Calculated properties

When the (100) facet of LaZrCu (#63) (10.1 Å film) is calculated with r2SCAN, the computed E_g is 0.00 eV.

When substitutional Sr on the Mg site in MgVI4 (#166) (1 in 4) is calculated with rVV10, the total magnetization of the cell is 12 μB and the maximum site-projected spin moment is 2.796 μB.